Computed values

compound & system & method & remark & isotropic 73Ge hyperfine splitting constant of the atom bearing the most spin density, in the +1 charge state [MHz] \\
\hline
Ge vacancy near the interface of pseudomorphic Si$_{0.75}$Ge$_{0.25}$ on Si(001) & 3.4 Å into Si$_{0.75}$Ge$_{0.25}$ from interface no. 1, site having 2 Ge and 2 Si atoms as bonding partners & HSE06 & one site in one model; this method missed its lab check & -131.7 \\